Task: estimate the revTPSS result for CaYB$_4$ in #191.
Answer: density of states within about 0.2 eV of the Fermi level 0.259 states/eV per atom

Task: estimate the WC result for HfCoNiSi$_3$ in #160 (pressurized to 4 GPa).
Answer: density of states within about 0.2 eV of the Fermi level 0.346 states/eV per atom

Task: estimate the mBEEF result for ZrPt5Sb in P4/mmm.
Answer: density of states within about 0.2 eV of the Fermi level 0.481 states/eV per atom

Task: estimate the r2SCAN-L result for CuAl2 in Cmmm.
Answer: density of states within about 0.2 eV of the Fermi level 0.354 states/eV per atom

Task: estimate the r2SCAN+D3(BJ) result for Nb$_3$S$_3$SeTe$_2$ in #8.
Answer: density of states within about 0.2 eV of the Fermi level 0.831 states/eV per atom

Q: What does TPSS give for KRuO$_3$ in #11?
A: The density of states within about 0.2 eV of the Fermi level is 0.434 states/eV per atom, the spin polarisation near the Fermi level is 91.84 % and the largest spin moment on one atom is 0.593 μB.

Task: estimate the OFR2 result for Ag$_3$PSe$_4$ in #215.
Answer: density of states within about 0.2 eV of the Fermi level 0.170 states/eV per atom

Q: What does BEEF-vdW give for TiMoPt$_2$Al$_4$ in #47?
A: The density of states within about 0.2 eV of the Fermi level is 0.737 states/eV per atom.

Q: What does DFT (LDA) give for La$_3$Cu in #123?
A: The density of states within about 0.2 eV of the Fermi level is 1.469 states/eV per atom and the mean Fermi velocity is 3.048 10⁵ m/s.

Task: estimate the BEEF-vdW result for IrNi in #59 (lattice parameters set to IrRh values).
Answer: density of states within about 0.2 eV of the Fermi level 1.673 states/eV per atom and mean Fermi velocity 2.228 10⁵ m/s

Q: What does LDA+SOC give for Cu$_3$Sn in #194 (remark: doubtful)?
A: The density of states within about 0.2 eV of the Fermi level is 0.286 states/eV per atom.

Task: estimate the AM05 result for Au$_3$Ag$_3$Sn$_2$ in #187 (lattice parameters set to Ni$_3$Ag$_3$Sn$_2$ values).
Answer: density of states within about 0.2 eV of the Fermi level 0.230 states/eV per atom

Q: What does r2SCAN+SOC give for SrLaAg$_2$Ge$_2$ in #164?
A: The density of states within about 0.2 eV of the Fermi level is 0.563 states/eV per atom.

Task: estimate the WC result for SrMg$_2$PtCd in #107.
Answer: density of states within about 0.2 eV of the Fermi level 0.507 states/eV per atom

Task: estimate the DFT-PBEsol result for MgTa$_3$C in #221.
Answer: density of states within about 0.2 eV of the Fermi level 1.008 states/eV per atom, shear modulus (Hill average) 18.29 GPa, Young's modulus (Hill average) 53.24 GPa, elastic constant C11 244.0 GPa, elastic constant C12 175.3 GPa and elastic constant C44 11.66 GPa

Q: What does HSEsol give for TaMoW$_2$ in #225?
A: The density of states within about 0.2 eV of the Fermi level is 0.309 states/eV per atom.

Q: What does SCAN give for NbPtAl$_2$ in #123 (+1.5% strain applied along the [001] axis) (remark: doubtful: it relaxed to a cell whose proportions differ from the given one's by over 8%)?
A: The density of states within about 0.2 eV of the Fermi level is 0.425 states/eV per atom, the mean Fermi velocity is 5.218 10⁵ m/s, the energy relative to the unstrained cell is 1.327 meV/atom and the uniaxial stress, positive in tension is 1.786 GPa.

Q: What does BLYP give for Mg$_2$TiCu in #139 (lattice parameters set to Mg$_2$ZrCu values)?
A: The density of states within about 0.2 eV of the Fermi level is 0.719 states/eV per atom.

Task: estimate the DFT-PBEsol result for VCu2Zn in P4/mmm.
Answer: density of states within about 0.2 eV of the Fermi level 0.694 states/eV per atom, mean Fermi velocity 4.393 10⁵ m/s, shear modulus (Hill average) 57.58 GPa, Young's modulus (Hill average) 154.3 GPa, elastic constant C11 225.7 GPa and elastic constant C12 111.9 GPa

Task: estimate the optB88-vdW result for rock-salt ScSe in #225 ((110) plane strained biaxially by +1.5%).
Answer: density of states within about 0.2 eV of the Fermi level 0.671 states/eV per atom, mean Fermi velocity 5.967 10⁵ m/s, energy relative to the unstrained cell 3.998 meV/atom and mean in-plane stress, positive in tension 2.101 GPa

Task: estimate the DFT-HSE06 result for Nb$_2$Fe in #140.
Answer: density of states within about 0.2 eV of the Fermi level 0.608 states/eV per atom

Q: What does rVV10 give for ordered ZrS0.5Se0.5Te in P3m1, no. 156?
A: The density of states within about 0.2 eV of the Fermi level is 0.239 states/eV per atom, the shear modulus (Hill average) is 18.87 GPa, the Young's modulus (Hill average) is 47.18 GPa, the elastic constant C11 is 83.23 GPa, the elastic constant C12 is 19.75 GPa and the elastic constant C13 is 13.25 GPa.

Task: estimate the DFT-HSE06 result for Ba$_2$AuCu in #123.
Answer: density of states within about 0.2 eV of the Fermi level 0.805 states/eV per atom

Task: estimate the DFT-HSE06 result for NiAg$_2$Sn$_2$ in #187 (lattice parameters set to NiCu$_2$Sn$_2$ values).
Answer: density of states within about 0.2 eV of the Fermi level 0.185 states/eV per atom

Task: estimate the DFT-HSE06 result for SnSi$_3$C$_2$Ge$_2$ in #25.
Answer: density of states within about 0.2 eV of the Fermi level 0.188 states/eV per atom

Task: estimate the DFT (LDA) result for MgIr$_3$ in #44 ((001) plane strained biaxially by -2.25%).
Answer: density of states within about 0.2 eV of the Fermi level 0.440 states/eV per atom, mean Fermi velocity 5.915 10⁵ m/s, energy relative to the unstrained cell 25.47 meV/atom and mean in-plane stress, positive in tension -13.53 GPa

Q: What does WC give for MgYNi4 in F-43m?
A: The density of states within about 0.2 eV of the Fermi level is 0.855 states/eV per atom.

Q: What does DFT-r2SCAN give for Sc$_2$PdAu in #225?
A: The density of states within about 0.2 eV of the Fermi level is 0.681 states/eV per atom and the mean Fermi velocity is 5.796 10⁵ m/s.

Q: What does PBEsol+SOC give for VIr2Zn in P4/mmm?
A: The density of states within about 0.2 eV of the Fermi level is 0.801 states/eV per atom.

Task: estimate the r2SCAN+SOC result for V$_2$Rh in #227.
Answer: density of states within about 0.2 eV of the Fermi level 0.523 states/eV per atom

Q: What does rev-vdW-DF2 give for AlHfIr2 in Fm-3m?
A: The density of states within about 0.2 eV of the Fermi level is 0.914 states/eV per atom and the mean Fermi velocity is 3.014 10⁵ m/s.

Q: What does vdW-DF2 give for SnGe$_3$ in #160 (+1.5% (0001) biaxial strain, out-of-plane dimension fixed)?
A: The density of states within about 0.2 eV of the Fermi level is 0.166 states/eV per atom, the mean Fermi velocity is 5.556 10⁵ m/s, the energy relative to the unstrained cell is 3.449 meV/atom and the mean in-plane stress, positive in tension is 1.282 GPa.